First-principles data

We ran r²SCAN+rVV10 on the MnSe₂ homobilayer and found that its normal stiffness is 49.1 GPa/nm, its shear stiffness K_s is 15.0 GPa/nm and its van der Waals gap (nucleus to nucleus) is 3.112 Å. We ran r²SCAN+rVV10 on the CoTe₂ homobilayer and found that its normal stiffness is 108.4 GPa/nm, its shear stiffness K_s is 25.0 GPa/nm and its van der Waals gap (nucleus to nucleus) is 2.913 Å.